Relaxed structures from a DFT study of a free-standing (101) film of 4 cation layers cut from polar orthorhombic (Pca21) HfO2; polar axis c, 1×2 cell, with 1 × (O²⁻ added on the positive face and O²⁻ taken off on the negative face) per 73 Å² cell

They can include metastable forms, forms that only their symmetry keeps from distorting, and reference structures, such as a clean host or a free molecule. Many lattices were held, and may come from another functional. Learned potentials proposed many of the starting structures, and made any amorphous part.

A film (16 Hf and 32 O atoms), relaxed in r2SCAN+rVV10:
48
Lattice="5.0147 0 0 0 14.5163 0 0 0 21.6" pbc="T T F"
O 0.858 5.975 7.014
O 2.087 13.093 7.405
O 2.21 9.373 8.012
O 4.561 10.604 8.148
O 2.258 2.051 8.19
Hf 1.333 4.421 8.215
Hf 1.567 7.353 8.25
Hf 1.334 11.355 8.155
O 2.968 5.817 8.283
Hf 1.441 0.182 8.446
O 4.584 3.606 8.538
O 0.233 13.089 9.062
O 0.658 5.984 9.55
Hf 3.667 9.548 9.628
Hf 3.631 2.369 9.789
O 0.388 8.479 9.792
O 0.227 1.079 9.927
O 2.342 11.273 9.873
O 2.843 7.589 9.957
O 2.654 14.502 9.97
O 2.235 3.97 10.073
Hf 3.739 5.559 10.153
Hf 3.772 12.725 10.335
O 4.712 11.009 10.867
O 4.578 3.9 11.107
Hf 1.267 7.578 11.385
Hf 1.303 0.3 11.694
O 2.669 1.968 11.672
O 4.612 6.576 11.839
O 2.748 9.362 11.756
O 2.28 5.744 11.917
O 2.234 12.771 11.933
O 4.624 13.646 11.962
Hf 1.319 3.771 12.143
Hf 1.279 10.942 12.22
O 0.326 1.909 12.654
O 0.511 8.99 12.698
Hf 3.743 5.686 13.434
O 2.21 0.195 13.469
Hf 3.74 9.427 13.503
Hf 3.593 1.712 13.561
O 4.88 11.372 13.582
Hf 3.571 13.019 13.636
O 2.903 3.645 13.707
O 0.429 4.78 13.66
O 2.494 11.011 13.919
O 3.425 7.564 14.18
O 4.337 0.041 14.586

A film (16 Hf and 32 O atoms), relaxed in r2SCAN+rVV10:
48
Lattice="5.0147 0 0 0 14.5163 0 0 0 21" pbc="T T F"
O 1.609 13.276 7
O 4.999 2.066 7.647
O 4.136 8.536 7.553
O 2.445 2.113 7.786
O 2.648 5.086 7.758
O 1.79 9.709 7.826
Hf 1.299 0.464 8.052
Hf 0.819 7.862 8.081
Hf 1.188 11.679 8.119
Hf 1.184 3.831 8.195
O 0.213 5.885 8.37
O 4.283 11.313 8.439
Hf 3.42 9.483 9.235
Hf 3.763 2.079 9.338
O 0.626 13.384 9.319
O 2.928 0.086 9.452
Hf 3.536 5.522 9.506
O 2.477 7.413 9.491
O 2.407 3.64 9.793
O 4.88 3.822 9.839
O 0.198 8.598 9.83
O 2.221 11.282 9.84
O 0.621 1.33 9.897
Hf 3.856 12.711 10.08
O 4.668 11.316 11.175
Hf 1.442 0.17 11.266
O 4.601 6.399 11.279
Hf 1.324 7.504 11.315
O 2.771 9.224 11.314
O 3.032 1.813 11.439
O 2.213 5.477 11.367
Hf 1.481 3.516 11.72
O 2.423 12.912 11.735
O 4.707 13.857 11.677
Hf 1.458 10.942 12.001
O 0.49 9.149 12.445
O 0.784 1.635 12.572
O 4.931 4.024 12.805
Hf 3.678 5.699 12.959
O 2.308 7.339 13.049
Hf 3.922 2.032 13.185
Hf 3.693 8.856 13.164
Hf 3.938 12.807 13.259
O 2.621 3.681 13.383
O 3.059 10.79 13.498
O 0.656 12.037 13.558
O 3.579 0.209 13.953
O 4.517 7.124 14

A film (16 Hf and 32 O atoms), relaxed in r2SCAN+rVV10:
48
Lattice="5.0147 0 0 0 14.5163 0 0 0 21.2" pbc="T T F"
O 1.867 12.579 7.013
O 4.448 0.875 7.267
Hf 0.948 14.21 7.813
O 1.865 2.268 7.961
O 2.327 5.856 8.05
O 0.009 9.337 8.149
Hf 1.129 4.193 8.237
O 2.44 9.225 8.184
Hf 1.286 11.051 8.174
O 4.836 12.592 8.253
O 4.952 6.029 8.521
Hf 1.21 7.657 8.695
Hf 3.587 1.695 8.855
O 4.341 3.568 8.856
O 2.477 14.327 9.327
O 2.742 11.334 9.46
O 5.013 0.215 9.68
Hf 3.75 9.447 9.747
Hf 3.488 5.589 9.822
O 1.956 4.188 9.967
Hf 3.966 12.861 10.028
O 2.719 7.524 10.14
O 0.153 11.052 10.304
O 0.241 8.035 10.427
O 2.793 1.942 11.041
Hf 1.526 0.284 11.202
O 4.74 4.842 11.305
O 2.539 12.873 11.576
O 0.309 1.842 11.707
O 2.757 9.86 11.664
O 0.036 13.287 11.809
Hf 1.373 3.589 11.87
O 2.378 5.717 11.951
Hf 1.475 7.679 12.196
Hf 1.149 11.346 12.194
O 0.403 9.429 12.683
O 2.37 0.381 13.047
Hf 3.885 1.852 13.104
Hf 3.977 5.222 13.117
O 0.2 6.712 13.327
O 2.671 3.484 13.376
Hf 3.665 13.243 13.39
O 0.095 3.615 13.538
Hf 3.624 9.832 13.454
O 2.751 8.085 13.702
O 4.854 11.605 13.703
O 2.434 11.491 13.808
O 4.558 0.314 14.187

A film (16 Hf and 32 O atoms), relaxed in r2SCAN+rVV10:
48
Lattice="5.0147 0 0 0 14.5163 0 0 0 21.1" pbc="T T F"
O 2.83 11.796 6.999
O 0.655 8.704 7.137
Hf 1.562 10.419 7.727
O 0.386 13.376 7.66
O 4.966 2.261 7.907
O 2.87 8.968 8.14
Hf 1.143 0.618 8.172
O 2.38 2.363 8.153
O 2.47 5.451 8.213
Hf 1.432 7.334 8.355
Hf 3.764 12.602 8.495
Hf 1.109 3.92 8.62
O 0.051 5.758 8.585
O 2.985 14.479 8.768
O 0.034 10.929 9.007
O 2.553 11.147 9.508
Hf 3.691 1.955 9.603
O 0.462 8.163 9.936
Hf 3.819 9.338 9.878
O 0.402 0.725 9.986
Hf 3.609 5.419 9.985
O 2.857 7.33 10.034
O 4.749 3.642 10.129
O 2.241 3.846 10.314
Hf 1.346 11.386 11.197
O 2.431 13.147 11.322
O 2.878 1.345 11.378
O 2.371 9.389 11.396
O 0.083 5.928 11.498
O 4.975 12.876 11.499
O 4.698 10.231 11.562
Hf 1.51 7.562 11.759
Hf 1.114 0.1 11.904
O 2.578 5.742 12
Hf 1.217 4.031 12.33
O 0.377 2.182 12.401
O 2.173 11.252 13.002
O 0.033 8.049 13.062
Hf 3.612 12.863 13.057
Hf 3.589 1.624 13.194
Hf 3.617 9.738 13.178
Hf 4.06 6.305 13.253
O 2.74 3.41 13.416
O 2.636 7.852 13.537
O 4.826 14.473 13.471
O 2.379 0.022 13.571
O 0.265 4.901 13.87
O 4.377 11.298 14.101
